First-principles data

| crystal | space group | case | theory | remark | result |
|---|---|---|---|---|---|
| sinoite (Si2N2O) | - | pair made of a nitrogen monovacancy and a silicon monovacancy, ground-state structure at each charge state q | r2SCAN meta-GGA | the supercell may bias an open shell's anisotropy; not checked against measurements | lowest principal value of the elastic dipole (positive if it expands the crystal) (charge 0) -42.5 eV; middle principal value of the elastic dipole (positive if it expands the crystal) (charge 0) 0.1 eV; highest principal value of the elastic dipole (positive if it expands the crystal) (charge 0) 1.1 eV |
| TiSi2 | Fddd | a < b < c | RPBE | not checked against measurements | Schottky defect formation energy per formula unit (defects far apart) 6.97 eV; antisite pair formation energy (defects far apart) 5.11 eV; Ti Frenkel pair formation energy (defects far apart) 6.11 eV; Si Frenkel pair formation energy (defects far apart) 4.65 eV |
| SiCl2SiCl3 adsorbed on Si-terminated tetragonal MoSi2(112) precovered with 7.3 N per nm² | - | 1.24 nm² cell | rev-vdW-DF2 | the surface itself rearranges; the layer has a lower arrangement that the search missed; may include a further rebuilding of the surface | shortest bond from adsorbate Si to surface Si 2.36 Å; longest Cl-Si bond length within the adsorbate 2.09 Å; Si-Si bond length within the adsorbate 2.36 Å |
| bare monoclinic HfO2(-111) | - | surface O atom (bonded to H and 2 Hf; 0.1 Å above the adsorbate-free surface's top heavy atom) beside reacted HBr (split into Br (on Hf) and H (on O)), coverage 0.76 per nm² | r²SCAN+rVV10 | other products may be lower | bond length O-H 0.97 Å; shortest bond length O-Hf 2.15 Å; longest bond length O-Hf 2.17 Å |
| indium gallium oxide (amorphous, 2 In per 1 Ga) | - | O atom (bonded to 2 In and 2 Ga; 3.44 Å from the defect) at an O vacancy holding one H (charge -1; as H on metal; the missing O was bonded to 2 In and 1 Ga; nearest metals In at 1.4 Å, In at 1.9 Å, Ga at 2.2 Å, In at 3.4 Å and In at 3.4 Å) | HSE06 on r²SCAN geometries | such values missed their lab check; a learned potential made the glass; metals trap two of the electrons, and in HSE06 such forms are almost never as stable as charge +1 | quadrupole coupling C_Q of ¹⁷O 1.57 MHz |
| Si-substituted Σ5 (310)[001] STGB (Al site) of CsCl-type NiAl | - | solute coverage 1.29 atoms/nm² | r²SCAN + Landauer transport | this method missed its lab check on pure metals' clean boundaries; may not be converged | specific resistance added to the clean boundary's 0.057 fΩ m²; specific resistance 0.632 fΩ m²; mean electron reflection probability 38.7 %; Landauer conductance per area 0.6129 ×10¹⁵ S/m² |
| CH3F adsorbed on α-cristobalite SiO2(101) with 4.9 single silanols per nm² | - | coverage 0.61 per nm², intact | HSE06-D3//r²SCAN+rVV10 | the same calculation in r2SCAN+rVV10 missed its lab check | adsorption energy (negative if bound) -0.37 eV |
| a-In–Ga–Zn–O with cation ratio In:Ga:Zn = 5:1:6 | - | O atom (bonded to 3 In at 2.09 to 2.13 Å), quenched, defect-free, sample ID 3 | LAK on r²SCAN geometries | such values missed their lab check; a learned potential made the glass | quadrupole coupling C_Q of ¹⁷O 2.63 MHz |
| t-phase Hf0.5Zr0.5O2 (space group P42/nmc) with 6.25 cation% Lu and 6.25 cation% Ta | - | fully relaxed, single Hf14Zr14Lu2Ta2O64 SQS | HSE06 hybrid DFT | not checked against measurements; the tetragonal cell is distorted, and is tetragonal only on average | mean optical permittivity 4.55 |
| gas-phase reaction HfCpBr3 → HfCpBr2 + Br | - | - | ωB97M-V//PBE0-D3(BJ) | not checked against measurements | bond dissociation enthalpy at 298 K 408.8 kJ/mol; Gibbs energy of reaction at 298 K and 1 bar 368 kJ/mol; Gibbs energy of reaction at 500 K and 1 bar 340 kJ/mol; Gibbs energy of reaction at 700 K and 1 bar 312 kJ/mol |
| C | Fd-3m | perfect screw dislocation, Burgers vector 1/2⟨110⟩, line along ⟨110⟩, lowest core structure found, dipole array with cores 10 Å apart | r2SCAN meta-GGA | not checked against measurements | prelogarithmic elastic factor 1.703 eV/Å; excess volume per unit length 2.4 Å³/Å |
| am-InGaZnO4 | - | O atom (bonded to 1 In, 1 Ga and 2 Zn; 2.95 Å from the defect) at an O vacancy (charge 0; the missing O was bonded to 1 Ga and 2 Zn; nearest metals Zn at 1.8 Å, Zn at 2.4 Å, Ga at 3.5 Å, Zn at 3.6 Å and Zn at 3.6 Å) | r2SCAN meta-GGA | not checked against measurements; a learned potential made the glass; it may ionize in a larger cell; includes a lasting rearrangement of the glass; with the core hole its sign may differ | initial-state O 1s binding-energy shift (relative to its element's mean in the defect-free film) 0.39 eV; initial-state O 1s binding-energy shift (relative to the same atom without the defect) -0.14 eV |